Calculated properties

rhombohedral CaCN2(11-20) covered by cubic SrS(100) by r2SCAN+rVV10 => separation work 0.613 J m⁻², shortest interatomic distance across the interface 2.75 Å, interface dipole potential step ΔV 0.615 eV
monoclinic Pd7Se2(10-1) covered by cubic Pt(100), fit 3 by r2SCAN+rVV10 => separation work 3.24 J m⁻², shortest interatomic distance across the interface 2.43 Å, ΔΦ (Pt relative to Pd7Se2) 0.864 eV
cubic YP(100) covered by cubic Au(100) by r2SCAN+rVV10 => separation work 1.70 J m⁻², shortest interatomic distance across the interface 2.49 Å, ΔΦ (Au relative to YP) 1.14 eV
Fm-3m NaI(100) on I-42m Cu2CdSnTe4(001) by r2SCAN+rVV10 => separation work 0.320 J m⁻², shortest interatomic distance across the interface 2.82 Å, interface dipole potential step ΔV -0.575 eV
GaSe(0001) (P63/mmc) covered by hexagonal BN(0001) by r2SCAN+rVV10 => separation work 0.290 J m⁻², shortest interatomic distance across the interface 3.47 Å, interface dipole potential step ΔV -0.170 eV
cubic ZrN(100) covered by cubic ErMg(100) by r2SCAN+rVV10 => separation work 2.16 J m⁻², shortest interatomic distance across the interface 2.46 Å, ΔΦ (ErMg relative to ZrN) 0.962 eV
Fm-3m Na2O(111) on Cm ScAl3N4(010) [wurtzite (11-20)] by r2SCAN+rVV10 => separation work 0.799 J m⁻², shortest interatomic distance across the interface 1.98 Å, interface dipole potential step ΔV -0.889 eV
cubic PbS(111) covered by rhombohedral Sb(0001) by r2SCAN+rVV10 (remark: this method failed a lab check: work of separation) => separation work 0.355 J m⁻²
tetragonal BaWO4(001) covered by cubic Al(100) by r2SCAN+rVV10 (remark: this method failed a lab check: work of separation) => separation work 0.544 J m⁻²
Cu(111) on SnO2(100) (rutile structure) by r2SCAN+rVV10 (remark: this method failed a lab check: a work of adhesion's change between two substrates) => ideal work of separation (W_sep) 1.30 J m⁻², effective work of adhesion min(W_sep, 2γ_metal) 1.30 J m⁻², wetting angle θ 107 degrees
P6/mmm LaCu2(10-10) on P63/mcm Hf5Si3(10-11) by r2SCAN+rVV10 => separation work 3.81 J m⁻², shortest interatomic distance across the interface 2.28 Å, ΔΦ (LaCu2 relative to Hf5Si3) 0.238 eV
Pnma PtGe(001) on Fm-3m LiF(100) by r2SCAN+rVV10 (remark: this method failed a lab check: work of separation) => separation work 0.262 J m⁻²